First-principles data

Task: estimate the r2SCAN result for a Se atom occupying a Te lattice site (SeTe) (4-fold site) in Sc3Te4 (space group P-1) (1 in every 20 substituted).
Answer: substitutional energy -0.77 eV

Task: estimate the PBEsol result for FeGaIr (space group P-62m).
Answer: DOS within ~0.4 eV of EF 0.653 states/eV per atom, spin polarization near EF -27.44 % and maximum local spin moment 2.757 Bohr magnetons

Q: What does r2SCAN give for Nb5Ta2Ti (space group I4/mmm)?
A: The unit-cell edge length a is 4.662 Å and the cell parameter along the c axis is 13.18 Å.

Q: What does PET-OMAD-S (machine-learned potential) give for GaRhRuTa (space group I-4m2)?
A: The G_VRH is 90.71 GPa, the Hill-averaged Young's modulus is 240.6 GPa, the elastic stiffness constant C11 is 316.7 GPa, the elastic stiffness constant C12 is 178.2 GPa, the elastic stiffness constant C13 is 194.0 GPa and the elastic stiffness constant C33 is 311.2 GPa.

Q: What does r2SCAN give for a Cd atom occupying a Ru lattice site (CdRu) in rutile-type O2Ru (dopant: Cd, 12.5%) (remark: doubtful: the average over energy may be far from the value at the Fermi level itself, and can even change the other way)?
A: The DOS within ~0.4 eV of EF is 0.571 states/eV per atom.

Q: What does PBEsol give for AgPd2Zn (space group P4/mmm)?
A: The DOS within ~0.4 eV of EF is 0.260 states/eV per atom, the G_VRH is 50.70 GPa, the Hill-averaged Young's modulus is 137.5 GPa, the elastic stiffness constant C11 is 213.5 GPa, the elastic stiffness constant C12 is 114.7 GPa and the elastic stiffness constant C13 is 149.1 GPa.

Task: estimate the HSE06 result for AlB17Nb9 (space group C2/m) (near configuration) (remark: doubtful: it includes the strain energy of another functional's geometry).
Answer: pair interaction energy E_int (negative values indicate attraction) 0.370 eV

Q: What does HSE12 give for a (100)-oriented Rh2YZn2 surface (space group P4/mbm) (14.4 Å thick layer)?
A: The E_vac − EF is 4.24 eV.

Q: What does HSE06 give for a two-dimensional crystal of PtSe6Sn2 (space group C2/m) (layer count 2) (remark: doubtful: this k-mesh is coarse for a metal)?
A: The electron affinity (EA) is 4.64 eV.

Q: What does PBEsol give for TiAlCu3 (space group R3m)?
A: The magnetic moment per atom is 0.04 Bohr magnetons per atom.

Q: What does PET-OMAD-S (machine-learned potential) give for a neutral Ge vacancy (VGe) (next to 1 Si and 3 Sn) in Ge2Si3Sn (space group Pm) (24-site supercell, all Δμ = 0 relative to the elemental phases)?
A: The E_form is 1.19 eV.

Q: What does PBEsol give for CGeSi6 (space group Cmm2)?
A: The volume is 18.7 Å³/atom.

Task: estimate the LDA result for a Co atom occupying a Cu lattice site (CoCu) in CuGa5 (space group I4/mcm) (1 in every 4 substituted) (remark: doubtful: it includes the strain energy of another functional's geometry).
Answer: substitutional energy -1.30 eV

Q: What does PET-OMat-S (machine-learned potential) give for AuBa8Cu3Ir4 (space group R3m)?
A: The ΔEf is -0.16 eV per atom.

Task: estimate the SevenNet-0 (machine-learned potential) result for Zr2GaC (space group P63/mmc).
Answer: K0 120 GPa

Task: estimate the rMGGAC result for SeSnTe (space group C2/m).
Answer: DOS within ~0.2 eV of EF 0.236 states/eV per atom